DFT results

ZnTe (space group F-43m), Cu on Zn's site, net spin 1 μB at charge 0 and 0 μB at charge -1
functional: HISS
mass-weighted displacement ΔQ between the charge states (0/-1): 2.04 amu^½ Å
largest displacement of an atom between the charge states (0/-1): 0.06 Å

4H-SiC (space group P63mc), complex of a magnesium substitutional on silicon and a boron substitutional on carbon, on the quasi-cubic site of C and the quasi-cubic site of Si, net spin 0 μB at charge -1 and 1 μB at charge -2, in a metastable form at charge -1
functional: r2SCAN
mass-weighted displacement ΔQ between the charge states (-1/-2): 0.75 amu^½ Å
largest displacement of an atom between the charge states (-1/-2): 0.12 Å

interstitial O near the a-Al2O3/a-In3GaZn2O8 interface, 2.8 Å into the amorphous In3GaZn2O8 from interface 1, bonded to 1 In + 1 O + 1 Zn at charge +2, bonded to 1 Al + 2 In + 1 Zn at charge -2
functional: HSE06
remark: one site in one model; one charge is only metastable; the glass itself may hold the carrier; not converged with the cell's size; its depth differs with its charge; this method missed its lab check; includes rebonding
mass-weighted displacement ΔQ between the charge states (0/-1): 17.6 amu^½ Å

near-interfacial O vacancy in the am-Al2O3/ZnO(11-20) heterostructure, 1.3 Å into the amorphous Al2O3 from interface 2, at a site bonded to 2 Al + 1 Zn
functional: HSE06
remark: one site in one model; one charge is only metastable; a lower structure may be missing; this method missed its lab check; includes rebonding
mass-weighted displacement ΔQ between the charge states (+2/0): 8.6 amu^½ Å

rutile (TiO2), chromium substitutional on titanium, net spin 2 μB at charge 0 and 3 μB at charge -1
functional: HISS
remark: depends on the cell's size
mass-weighted displacement ΔQ between the charge states (0/-1): 2.20 amu^½ Å
largest displacement of an atom between the charge states (0/-1): 0.13 Å

CuAu-I ordered GaInAs2, copper substitutional on gallium, net spin 1 μB at charge -1 and 0 μB at charge -2
functional: r2SCAN
remark: one charge would lose its carrier to a band
mass-weighted displacement ΔQ between the charge states (-1/-2): 1.90 amu^½ Å
largest displacement of an atom between the charge states (-1/-2): 0.06 Å

periclase (MgO), nitrogen substitutional on oxygen, net spin 1 μB at charge +2 and 2 μB at charge +1
functional: HSE06
remark: one charge is never the lowest (negative U)
mass-weighted displacement ΔQ between the charge states (+2/+1): 4.81 amu^½ Å
largest displacement of an atom between the charge states (+2/+1): 0.76 Å

hexagonal La2O3, antimony substitutional on lanthanum, net spin 0 μB at charge 0 and 1 μB at charge -1
functional: DD-r2SCAN
remark: one charge is never the lowest (negative U)
mass-weighted displacement ΔQ between the charge states (0/-1): 6.93 amu^½ Å
largest displacement of an atom between the charge states (0/-1): 0.54 Å

α-quartz SiO2, complex of a tin substitutional on silicon and a phosphorus substitutional on silicon, net spin 1 μB at charge 0 and 0 μB at charge -1, in a metastable form at charge 0
functional: HSE06
mass-weighted displacement ΔQ between the charge states (0/-1): 7.11 amu^½ Å
largest displacement of an atom between the charge states (0/-1): 0.91 Å

zinc blende GaAs, complex of a gallium-site vacancy and a silicon substitutional on arsenic, net spin 0 μB at charge -2 and 1 μB at charge -3
functional: HSE06
remark: the pair isn't bound at some charges
mass-weighted displacement ΔQ between the charge states (-2/-3): 2.35 amu^½ Å
largest displacement of an atom between the charge states (-2/-3): 0.21 Å

rhombohedral AlLaO3, copper substitutional on aluminum, net spin 1 μB at charge -1 and 0 μB at charge -2
functional: HSE06
mass-weighted displacement ΔQ between the charge states (-1/-2): 3.44 amu^½ Å
largest displacement of an atom between the charge states (-1/-2): 0.15 Å

wurtzite AlN (space group P63mc), silver substitutional on aluminum, net spin 1 μB at charge -1 and 0 μB at charge -2
functional: HISS
mass-weighted displacement ΔQ between the charge states (-1/-2): 1.76 amu^½ Å
largest displacement of an atom between the charge states (-1/-2): 0.22 Å

rutile GeO2 (space group P42/mnm), zinc substitutional on germanium, net spin 1 μB at charge -1 and 0 μB at charge -2
functional: HISS
mass-weighted displacement ΔQ between the charge states (-1/-2): 1.00 amu^½ Å
largest displacement of an atom between the charge states (-1/-2): 0.07 Å

In vacancy near the interface of In0.5Ga0.5As strained in-plane to the InP(001) lattice, 5.1 Å into the In0.5Ga0.5As from interface 1, at a site bonded to 4 As
functional: HSE06
remark: one site in one model; the defect moves or rebonds away from this site; not converged with the cell's size; this method missed its lab check; includes rebonding
mass-weighted displacement ΔQ between the charge states (+3/+1): 34.5 amu^½ Å

cubic BAs (space group F-43m), Ni on B's site, net spin 3 μB at charge 0 and 2 μB at charge -1
functional: r2SCAN
mass-weighted displacement ΔQ between the charge states (0/-1): 1.88 amu^½ Å
largest displacement of an atom between the charge states (0/-1): 0.13 Å

polar orthorhombic HfO2 (space group Pca21), carbon substitutional on oxygen, on the O site with 3 Hf neighbours at a mean 2.10 Å, net spin 1 μB at charge +1 and 0 μB at charge 0, in a metastable form at charge +1
functional: HSE06
mass-weighted displacement ΔQ between the charge states (+1/0): 3.09 amu^½ Å
largest displacement of an atom between the charge states (+1/0): 0.15 Å

wurtzite ZnO, complex of a zinc-site vacancy and a silver substitutional on zinc, net spin 0 μB at charge -1 and 1 μB at charge -2
functional: r2SCAN
mass-weighted displacement ΔQ between the charge states (-1/-2): 2.21 amu^½ Å
largest displacement of an atom between the charge states (-1/-2): 0.18 Å

interstitial O near the interface of amorphous HfO2 on amorphous Al2O3, 5.5 Å into the amorphous Al2O3 from interface 1, bonded to 1 Al + 1 O at charge +1, bonded to 3 Al at charge -2
functional: HSE06
remark: one site in one model; not converged with the cell's size; this method missed its lab check; includes rebonding
mass-weighted displacement ΔQ between the charge states (0/-2): 15.9 amu^½ Å

alpha-Al2O3 (space group R-3c), Li on Al's site, net spin 0 μB at charge 0 and 1 μB at charge -1
functional: DD-r2SCAN
mass-weighted displacement ΔQ between the charge states (0/-1): 4.90 amu^½ Å
largest displacement of an atom between the charge states (0/-1): 0.84 Å

an N vacancy near the interface of Si3N4 on GaN(1-100), 5.2 Å into the amorphous Si3N4 from interface 2, at a site bonded to 3 Si
functional: HSE06
remark: one site in one model; one charge is only metastable; this method missed its lab check; includes rebonding
mass-weighted displacement ΔQ between the charge states (+1/-1): 17.5 amu^½ Å

interstitial Si near the interface of HfO2/SiO2 on Si(001), 2.5 Å into the amorphous HfO2 from interface 2, the first interface of SiO2 with HfO2, bonded to 1 Hf + 3 O at charge +2, bonded to 1 Hf + 3 O at charge 0
functional: HSE06
remark: one site in one model; a metastable level; not converged with the cell's size; this method missed its lab check; includes rebonding
mass-weighted displacement ΔQ between the charge states (+1/0): 14.8 amu^½ Å

near-interface O vacancy at the nitrided SiO2/Si(001) interface, 2.7 Å into the amorphous SiO2 from interface 1, at a site bonded to 2 Si
functional: HSE06
remark: one site in one model; one charge is only metastable; this method missed its lab check; includes rebonding
mass-weighted displacement ΔQ between the charge states (+2/0): 7.3 amu^½ Å

β-Ga2O3, titanium substitutional on gallium, on the Ga site with 6 O neighbours at a mean 2.00 Å, net spin 0 μB at charge +1 and 1 μB at charge 0
functional: HSE06
mass-weighted displacement ΔQ between the charge states (+1/0): 1.56 amu^½ Å
largest displacement of an atom between the charge states (+1/0): 0.12 Å

interstitial O near the a-Al2O3/a-SiO2 interface, 2.7 Å into the amorphous Al2O3 from interface 1, bonded to 1 Al + 1 Si at charge 0, bonded to 3 Al at charge -2
functional: HSE06
remark: one site in one model; includes a wider rearrangement of the stack; the defect moves or rebonds away from this site; not converged with the cell's size; this method missed its lab check; includes rebonding
mass-weighted displacement ΔQ between the charge states (0/-2): 24.3 amu^½ Å

baddeleyite (ZrO2), copper substitutional on zirconium, net spin 1 μB at charge 0 and 0 μB at charge -1
functional: HISS
remark: the spin is unsure
mass-weighted displacement ΔQ between the charge states (0/-1): 2.87 amu^½ Å
largest displacement of an atom between the charge states (0/-1): 0.19 Å

β-Si3N4, complex of a nitrogen-site vacancy and a phosphorus substitutional on silicon, on the N site with 3 Si neighbours at a mean 1.74 Å, net spin 1 μB at charge -1 and 0 μB at charge -2
functional: HISS
remark: one charge is never the lowest (negative U)
mass-weighted displacement ΔQ between the charge states (-1/-2): 2.96 amu^½ Å
largest displacement of an atom between the charge states (-1/-2): 0.39 Å

diamond-cubic Ge (space group Fd-3m), complex of a substitutional phosphorus dopant and a substitutional bismuth dopant, net spin 0 μB at charge +2 and 1 μB at charge +1
functional: HSE06
remark: one charge is never the lowest (negative U); the pair isn't bound at some charges
mass-weighted displacement ΔQ between the charge states (+2/+1): 2.96 amu^½ Å
largest displacement of an atom between the charge states (+2/+1): 0.25 Å

wurtzite GaN (space group P63mc), complex of an iron substitutional on gallium and an aluminum substitutional on gallium, net spin 5 μB at charge 0 and 4 μB at charge -1
functional: HSE06
mass-weighted displacement ΔQ between the charge states (0/-1): 0.90 amu^½ Å
largest displacement of an atom between the charge states (0/-1): 0.09 Å

ZrHfO4 (space group Pc), complex of a hydrogen interstitial defect and an yttrium substitutional on zirconium, net spin 1 μB at charge -1 and 0 μB at charge -2, in a metastable form at charge -1
functional: r2SCAN
remark: one charge is never the lowest (negative U)
mass-weighted displacement ΔQ between the charge states (-1/-2): 5.14 amu^½ Å
largest displacement of an atom between the charge states (-1/-2): 0.57 Å

zinc blende InP (space group F-43m), rhodium substitutional on indium, net spin 1 μB at charge +1 and 2 μB at charge 0
functional: HISS
remark: the spin is unsure
mass-weighted displacement ΔQ between the charge states (+1/0): 2.52 amu^½ Å
largest displacement of an atom between the charge states (+1/0): 0.13 Å

C (space group Fd-3m), Li on C's site, net spin 2 μB at charge -1 and 1 μB at charge -2
functional: DD-r2SCAN
mass-weighted displacement ΔQ between the charge states (-1/-2): 0.48 amu^½ Å
largest displacement of an atom between the charge states (-1/-2): 0.10 Å

Si-I, complex of a substitutional selenium dopant and a substitutional boron dopant, net spin 0 μB at charge +1 and 1 μB at charge 0
functional: HISS
mass-weighted displacement ΔQ between the charge states (+1/0): 0.66 amu^½ Å
largest displacement of an atom between the charge states (+1/0): 0.09 Å